Computed values

Within r2SCAN+U+rVV10, Cr2O2ClF (Pmm2) is found to have a magnetization of 0.88 T. Within r2SCAN, CsBa2PuO5 (Immm) is found to have a magnetization of 0.19 T. Within r2SCAN+rVV10, KPu3Cl8 (Pm-3m) is found to have a magnetization of 0.61 T and a degree of spin polarisation at the Fermi energy of 100 %. Rb2CdNp3O12 (C2/c, no. 15) was studied in r2SCAN, where its magnetization equals 0.035 T. Within r2SCAN, Pd13Ag3 (Amm2, no. 38) is found to have a magnetization of 0.16 T and a degree of spin polarisation at the Fermi energy of -47 %. La4SnBi2 (I-42d) was studied in r2SCAN+rVV10, where its magnetization equals 0.088 T and its degree of spin polarisation at the Fermi energy equals 51 %. Within r2SCAN, MgNbTeO6 (P-31c) is found to have a magnetization of 0.11 T. FrAm2Cl8 (C2/m, no. 12) was studied in r2SCAN+rVV10, where its magnetization equals 0.43 T and its degree of spin polarisation at the Fermi energy equals 100 %. ordered Sr0.5Ca0.5NiAs (P-3m1, no. 164) was studied in r2SCAN, where its magnetization equals 0.038 T and its degree of spin polarisation at the Fermi energy equals -37 %. Mg2ZrFeRh4 (P4/mmm, no. 123) was studied in r2SCAN, where its magnetization equals 0.41 T and its degree of spin polarisation at the Fermi energy equals 9 %. BiMn7O12 (C2/m) was studied in r2SCAN+U, where its magnetization equals 1.56 T and its degree of spin polarisation at the Fermi energy equals 100 %. GdSc3(BO3)4 (R32, no. 155) was studied in r2SCAN, where its magnetization equals 0.38 T. Within r2SCAN, Co4Ni7Pt (P-1, no. 2) is found to have a magnetization of 1.14 T and a degree of spin polarisation at the Fermi energy of -65 %. MnPd12Au5 (C2/m, no. 12) was studied in r2SCAN, where its magnetization equals 0.28 T and its degree of spin polarisation at the Fermi energy equals -54 %. Pu2TeF4 (R-3m, no. 166) was studied in r2SCAN, where its magnetization equals 0.97 T and its degree of spin polarisation at the Fermi energy equals 100 %. Within r2SCAN, Y10RuAg3 (P63/mmc, no. 194) is found to have a magnetization of 0.020 T and a degree of spin polarisation at the Fermi energy of -7 %. KV(SO4)2 (R-3, no. 148) was studied in r2SCAN+U, where its magnetization equals 0.15 T. KTlPuCl6 (P-31c, no. 163) was studied in r2SCAN+rVV10, where its magnetization equals 0.16 T. Within r2SCAN+U, Mg30AlVO32 (P4/mmm) is found to have a magnetization of 0.059 T and a degree of spin polarisation at the Fermi energy of 2 %. Sr2CeRhO6 (P21/c) was studied in r2SCAN, where its magnetization equals 0.083 T. Within r2SCAN+U, Li4CoFe3(PO4)4 (Pm) is found to have a magnetization of 0.040 T. NaV5S8 (Cm) was studied in r2SCAN, where its magnetization equals 0.093 T. Within r2SCAN, EuCl2F (C2/c, no. 15) is found to have a magnetization of 0.80 T. K3Na3ScBr8 (R-3m, no. 166) was studied in r2SCAN+rVV10, where its magnetization equals 0.025 T. Within r2SCAN+U, Li2UPuF8 (I-4, no. 82) is found to have a magnetization of 0.14 T. La5Ni2Al (I4/mcm) was studied in r2SCAN, where its magnetization equals 0.018 T. Within r2SCAN, Rb2CuHgF6 (I4/mmm, no. 139) is found to have a magnetization of 0.071 T. Within r2SCAN+U, Ba4Ag2Mn2O2(AsO3)(AsO4)3 (P1) is found to have a magnetization of 0.21 T. FeAlCrO4 (C2/c, no. 15) was studied in r2SCAN+U, where its magnetization equals 0.16 T. Within r2SCAN+U, In3CrF6 (R-3, no. 148) is found to have a magnetization of 0.21 T. Na2CdUCl8 (P2/m, no. 10) was studied in r2SCAN+U, where its magnetization equals 0.070 T. Within r2SCAN, CoRhGe (P4/nmm, no. 129) is found to have a magnetization of 0.50 T and a degree of spin polarisation at the Fermi energy of -42 %.